Computed values

Calculations on AuNiSb2 (P-3m1) with r2SCAN yield a near-Fermi-level density of states (DOS, window half-width ≈ 0.2 eV) of 0.413 states/eV per atom and a mean Fermi speed of 7.087 10⁵ m/s.

Calculations on Al2LaO6Sc (I-42m, No. 121) with PBE yield a me* of 1.39 m_0.